First-principles data

Ir solute in cubic Ta [Im-3m] was studied in RPBE on r2SCAN geometries (remark: the same calculation in r2SCAN missed its lab check on differences between solutes), where its equilibrium activation energy of diffusion by vacancies, from its most stable site equals 4.57 eV.
Br/graphene (one Br atom, pristine free-standing sheet) was studied in RPBE-D3(0) on r2SCAN+rVV10 geometries (remark: r2SCAN+rVV10 missed the one such barrier measured; bonds of the sheet break open; may not be converged; partly strain, at r2SCAN+rVV10's lattice constant), where its energy relative to the free atom (at the transition state for passing through) equals 13.01 eV and its energy relative to ½ Br2 (at the transition state for passing through) equals 14.13 eV.
Within HSE06-D3(BJ)//r2SCAN+rVV10, the reaction O-H* + O-Al(OMe)2* → (O)2Al(OMe)* + MeOH (later ligand exchange; following O-H* + Al(OMe)3 → O-Al(OMe)2* + MeOH; the grafted Al is bonded to one O and one OH of the surface) on amorphous SiO2 with 4.1 OH per nm² (1.45 nm² cell) (remark: not checked against measurements; one patch of a glass that a learned potential made) is found to have a reaction energy (to the separated products) of 1.59 eV, a reaction energy (to the separated products, at the best site found) of 1.36 eV, a reaction energy (to the adsorbed products, before desorption) of -0.12 eV and a desorption energy of the gaseous product of 1.70 eV.
Within r2SCAN ΔSCF on r2SCAN+rVV10 geometries, a surface Hf atom (bonded to 5 O, and to F of the adsorbate; 1.2 Å below the adsorbate-free surface's top heavy atom) beside reacted XeF2 (split into Xe (with no bond to the surface) and 2 × F (on Hf)) on (001)-oriented monoclinic HfO₂ after surface hydroxylation (7.6 × 10¹⁴ OH/cm² in bridging sites) (areal coverage of 0.95 per square nanometer) (remark: its lab check passed, but had no case like this; other products may be lower; less sure for a transition metal in a compound) is found to have a core-level Hf 4f7/2 binding-energy shift (relative to the substrate's own line) of 0.47 eV, an initial-state part of the Hf 4f7/2 shift (relative to the substrate's own line) of 0.15 eV and a final-state (screening) part of the Hf 4f7/2 shift (relative to the substrate's own line) of 0.32 eV.
bulk layered hexagonal (P63/mmc) GaN was studied in PBEsol on r2SCAN+rVV10 geometries (remark: not checked against measurements), where its energy relative to the bulk wurtzite (P63mc) phase equals 470.8 meV per cation.
Fe on Si's site near the interface of pseudomorphic Si0.75Ge0.25 on Si(001) (2.1 Å deep in Si₀.₇₅Ge₀.₂₅, measured from interface 1, 4-fold coordinated by Si) was studied in r2SCAN (remark: one site in one model; shallow levels aren't counted), where its stable charge with the Fermi level at the VBM of Si0.75Ge0.25 equals 0.00 e and its stable charge with the Fermi level at the CBM of Si0.75Ge0.25 equals -1 e.
Within RPBE, Ru at the Σ7 (321)[-111] symmetric tilt grain boundary in fcc Ir (one solute atom per 0.83 nm²) (remark: the same calculation in r2SCAN missed its lab check) is found to have a segregation energy from a substitutional site in bulk Ir (negative if bound) (most stable site) of -0.03 eV.
An O atom (bonded to 2 In and 2 Zn at 1.97 to 2.23 Å) in amorphous indium-zinc oxide (2:1 In:Zn) (no defects, quench #5) was studied in r2SCAN with semicore states (remark: such values missed their lab check; a learned potential made the glass), where its quadrupole coupling C_Q of ¹⁷O equals -2.10 MHz.
An In atom (bonded to 6 O; 2.81 Å from the defect) at interstitial H (charge +1; as a hydroxyl; nearest metals Ga at 2.4 Å, Zn at 2.5 Å, In at 2.6 Å, In at 2.8 Å and Zn at 3.4 Å) in amorphous oxide with a metal composition of In:Ga:Zn = 1:4:1 was studied in r2SCAN (remark: not checked against measurements; a learned potential made the glass; without the cell's charged background, about 0.2 eV higher per unit of positive charge; with the core hole its sign may differ), where its initial-state In 1s binding-energy shift (relative to its element's mean in the defect-free film) equals 0.35 eV and its initial-state In 1s binding-energy shift (relative to the same atom without the defect) equals 0.42 eV.
Within HSE06-D3(BJ)//r2SCAN+rVV10, the reaction CH3* + H* → CH2* + H2(g) (elimination from an adsorbed fragment; the group's H leaves with the other site's H) at the two atoms of one dimer (Si-CH3 and Si-H) on 3C-SiC(001)-2×1 with H on all other surface sites (periodic surface cell, 1.52 nm²) (remark: not checked against measurements; a structure isn't fully relaxed; its electronic state is in doubt) is found to have a reaction energy (to the separated products) of 3.59 eV and a desorption energy of the gaseous product of 0.05 eV.
Within r2SCAN, a Na(Ga) center in monoclinic Ga₂O₃ (Ga site surrounded by 6 O atoms averaging 2.00 Å away, m_tot(q = -1) = 1 μB, m_tot(q = -2) = 0 μB) (remark: such energies were too low in their lab check) is found to have a vertical emission energy if radiative (electron capture at charge -1) of 1.78 eV and a vertical photoionization energy (electron release from charge -2) of 2.76 eV.
Within DD-RSH-CAM, a Ni(Cd) center in wurtzite CdSe (remark: this method missed its lab check) is found to have an only stable charge of 0.00 e.
The Si(Zr)-Ti(Zr) associate in baddeleyite (ZrO₂) (most stable geometry for each charge state) was studied in DD-r2SCAN (remark: not checked against measurements), where its relaxation volume (charge -1, Fermi level at the valence band top) equals 1.5 Å³ and its relaxation volume (charge -1, Fermi level at the conduction band bottom) equals 1.2 Å³.
bulk diffusion of Ti in Cu was studied in PBEsol (remark: the same calculation in r2SCAN missed its lab check), where its activation energy including any defect formation equals 1.97 eV.
Within rev-vdW-DF2//r2SCAN+rVV10, the reaction AlMe2(OiPr) → AlMe(OiPr)* + Me* (dissociative adsorption) on Co(0001) clean surface (periodic surface cell, 0.84 nm²) (remark: r2SCAN+rVV10 missed its lab check on barriers; a higher saddle may lie on the way; the saddle covers only a later part of the step) is found to have an activation barrier (from the start of the path) of -0.01 eV and a transition-state energy (relative to the separated reactants) of -1.74 eV.
The band of the O-H stretch of OH bonded to Al and In (one mode per cell) at the reacting site before the step O-H* + O-AlMe2* → (O)2AlMe* + CH4 (earlier: AlMe3 monomer binds at O-H and loses Me as CH4) on amorphous InGaZnO4 with 6.9 OH per nm² (1.2 nm² cell) was studied in r2SCAN+rVV10 (remark: not checked against measurements; one small patch, and a learned potential made the glass; noisy force constants), where its infrared intensity (per cell, field normal to the surface) equals 19 km/mol.